First-principles data

Co₅Ge [Cmmm] / DFT-PBEsol / lattice constant a 3.511 Å / lattice constant b 10.51 Å / lattice constant c 3.478 Å / density 9.501 g/cm³ / mean distance to the nearest neighbour 2.416 Å
NO₂SrTa [Pmc2₁], -1% uniaxial strain parallel to [010] / PET-MAD-S 1.6 (machine-learned potential) / volume 13.2 Å³ per atom
ordered Sn₀.₂₅Si₀.₇₅Te₂ [C2] / DFT-r2SCAN / volume 36.3 Å³ per atom
GeNiPr [P6₃/mmc] / PET-OMat-S (machine-learned potential) (remark: doubtful: it relaxed to a cell whose proportions differ from the given one's by over 8%) / shear modulus (Hill average) 27.33 GPa / Young's modulus (Hill average) 74.14 GPa / elastic constant C11 136.4 GPa / elastic constant C12 93.44 GPa / elastic constant C13 60.67 GPa / elastic constant C33 99.17 GPa
F₆GaTl [R3̄], fixed InGaF₆ cell / DFT-r2SCAN / bulk modulus 43 GPa
O₆PdTa₂ [P4₂/mnm], fixed NiTa₂O₆ cell / DFT-r2SCAN (remark: doubtful: a missing or small moment may come from starting with too little spin, or none) / computed band gap 0.00 eV
ordered W₀.₇₅Mo₀.₂₅S₂ [Imm2], at 8 GPa / r2SCAN+D3(BJ) / lattice constant a 3.112 Å / lattice constant b 23.14 Å / lattice constant c 5.390 Å / density 7.733 g/cm³ / mean distance to the nearest neighbour 2.381 Å / shortest distance from W to its first shell of neighbours 2.376 Å
N₂OTaY [P3₂21] / MACE-MPA-0 (machine-learned potential) / lowest optical phonon at the zone centre (negative if imaginary) -177.5 cm⁻¹
ordered Mo₀.₇₅W₀.₂₅O₃ [Cm] / r2SCAN+rVV10 (remark: doubtful) / hole mass (harmonic mean over directions) 1.700 m_e
BrClGe [C2/m] / DFT-HSE06 / computed band gap 3.32 eV
A-type La₂O₃, under +1.5% shear between [11̄00] and [0001] / DD-r2SCANH / computed band gap 6.03 eV [lab value: unstrained La2O3 (P-3m1): band gap = 6.0 eV (approximate)]
NiRu₃W₂ [Cm], +1.2% (100) biaxial strain / DFT-HSE06 / computed band gap 0.00 eV
AuPd₃Y₂ [P4mm] / DFT-PBEsol (remark: doubtful) / density of states within about 0.2 eV of the Fermi level 0.434 states/eV per atom
Ga₄O₈Ti [C2/m], under +4.5% shear between [001] and [010] / DFT (LDA) / computed smallest direct gap 2.469 eV
Rb2MoWCl12 [R-3m] / DFT-r2SCAN (remark: doubtful: the average over energy may be far from the value at the Fermi level itself, and can even change the other way) / density of states within about 0.4 eV of the Fermi level 0.455 states/eV per atom
AlBiO₆Pb₂ [Fm3̄m] / MACE-MPA-0 (machine-learned potential) / volume 13.4 Å³ per atom